Computed values

When the neutral Ti(Bi) defect in Ti-Bi compound Ti7Bi [I4/mmm, tetragonal] (32-atom simulation cell, Bi-rich chemical potentials) is calculated with PET-OMAD-S (machine-learned potential), the formation energy is 0.95 eV.

We ran BEEF-vdW on the Cu(Ge) defect in GeF2 [P212121, orthorhombic] (1 in every 8 substituted) and found that its total spin moment ms of the cell is 1 μB and its largest local spin magnetic moment μ_spin is 0.635 μB.

When BaAs2P [C2/m, monoclinic] is calculated with DFT (PBEsol), the K0 is 43 GPa.

We ran DFT-LDA on the Sc(Ti) defect in Ag2CuTiS4 (silver copper titanium sulfide) [I-42m, tetragonal] (1 in every 4 substituted) (remark: doubtful: it includes the strain energy of another functional's geometry) and found that its substitutional energy is 0.01 eV.

When the neutral V(Zr) defect (site 2 of 3) in Zr3Nb4N7 (zirconium niobium nitride) [Cm, monoclinic] (supercell of 42 atoms) is calculated with r2SCAN+SOC, the mean density of states in a window of roughly ±0.4 eV centred on EF is 0.227 states/eV per atom.

We ran r2SCAN meta-GGA on the Sc-Ti-In compound Sc4TiIn5 [P4/mmm, tetragonal] (remark: doubtful: two programs disagree under PBEsol) and found that its net magnetic moment μ is 0.27 μ_B/atom.

When the Hf(Ti) defect (next to 4 Pt, 4 Ti and 4 Zn) in Ti-Pt-Zn compound Ti3Pt2Zn [Pmma, orthorhombic] (1 in every 12 substituted) is calculated with DFT-LDA, the mean density of states in a window of roughly ±0.4 eV centred on EF is 0.965 states/eV per atom.

When U4ReOsAl6 [P-3m1] is calculated with N12, the mean density of states in a window of roughly ±0.4 eV centred on EF is 1.535 states/eV per atom, the spin polarization P close to the Fermi level is 52.77 % and the largest local spin magnetic moment μ_spin is 2.228 μB.